Computed values

orthorhombic NiCuBiO4 [Imma] by r2SCAN+U => nearest neighbours (Cu–O) 2.02 Å, nearest neighbours (Ni–O) 2.10 Å, nearest neighbours (Bi–O) 2.13 Å
rhombohedral Ca3Na3IO8 [R-3m] by r²SCAN => nearest neighbours (I–O) 1.90 Å, nearest neighbours (Ca–O) 2.26 Å, nearest neighbours (Na–O) 2.43 Å
monoclinic HgKICl2 [P21/m] by r2SCAN+rVV10 => nearest neighbours (Hg–Cl) 2.50 Å, nearest neighbours (Hg–I) 2.66 Å, nearest neighbours (K–Cl) 3.11 Å
orthorhombic MgAgLiCl4 [Imma] by r²SCAN => nearest neighbours (Mg–Cl) 2.48 Å, nearest neighbours (Ag–Cl) 2.52 Å, nearest neighbours (Li–Cl) 2.53 Å
Ba3As2 [R-3c] by r2SCAN+rVV10 => nearest neighbours (Ba–As) 3.24 Å
hexagonal InCuLu [P-62m] by r²SCAN => nearest neighbours (Cu–In) 2.69 Å, nearest neighbours (Lu–Cu) 2.93 Å
trigonal Ga3Ni13Ge6 [P3121] by r²SCAN => nearest neighbours (Ni–Ge) 2.31 Å, nearest neighbours (Ni–Ga) 2.45 Å
monoclinic Hf2Sc [C2/c] by r²SCAN => nearest neighbours (Hf–Hf) 3.11 Å, nearest neighbours (Sc–Hf) 3.14 Å